1. Au$_{6}$CuAl$_{2}$ (C2/m), (001) biaxial strain, ε = +3.6%: EAM (force field) volume 17.1 Å^3/atom
2. KRbCd$_{2}$Rh$_{2}$Cl$_{12}$ (C2): PET-OMat-S (machine-learned potential) volume 29.9 Å^3/atom